Task: estimate the rev-vdW-DF2 result for solid Hf(C16H20)(BH4)2 (C16H20 has SMILES CC(C)(c1ccc[cH-]1)C(C)(C)c1ccc[cH-]1) (hypothetical molecular crystal, P-1, primitive cell containing 2 f.u., structure prototype: the Zr analog).
Answer: mean r(Hf–C) 2.481 Å, mean r(Hf–B) 2.550 Å, shortest intermolecular d(B···H) 2.75 Å, shortest intermolecular d(C···H) 2.74 Å and closest intermolecular C···C contact 3.34 Å